Crystal	Symmetry	Case	Functional	Result
GeAsSe	-	neutral Ge(As) defect in a sheet, 24-site supercell	PBE	net spin magnetization integrated over the cell 1 Bohr magnetons; largest atomic spin magnetic moment 0.146 Bohr magnetons
BSbO4	I-4	(100) surface, 12.0 Å film	PBEsol	ionisation energy 6.60 eV